First-principles data

HSE06 ΔSCF on r2SCAN+rVV10 geometries gives a P atom (in a molecule with no bond to the surface; bonded to 3 O and C) of intact adsorbed BuPO3H2 on hydroxyl-covered (0001) face of alpha-Al$_2$O$_3$ bearing 15.3 bridged OH groups per square nanometre (surface coverage 0.73 nm⁻²) (remark: not checked against measurements) a core-level P 2p3/2 binding-energy shift (relative to P bonded to 3 O and C in gaseous BuPO3H2) of -1.71 eV.
r2SCAN ΔSCF on r2SCAN+rVV10 geometries gives a P atom (bonded to 3 H, and to Zr of the surface) of intact adsorbed PH3 on bare, unpassivated (-111) surface of the monoclinic polymorph of ZrO$_2$ (surface coverage 0.75 nm⁻²) (remark: not checked against measurements) a P 2p3/2 CLS relative to P coordinated to 3 H in an isolated PH$_3$ molecule of -0.53 eV, a ΔBE_initial(P 2p3/2) vs. P bonded to 3 H in PH$_3$(g) of 1.04 eV and a P 2p3/2 BE shift due to final-state effects, referenced to P with 3 bonded H neighbors in PH$_3$ vapor of -1.57 eV.